With r²SCAN+rVV10, we obtain for a top Zr atom (originally bonded to 6 F) carrying 4 C2H5 (the surface has 4 F fewer) on ZrF4(-111) in the β phase (1.80 nm² cell) a Bader atomic charge of Zr of 2.30 e, a Q_Bader(ligands, total) of -1.81 e, an outward displacement of the Zr atom of 1.66 Å, a d_min(Zr–surface) of 2.16 Å and a number of bonds still linking the Zr atom to the surface of 2.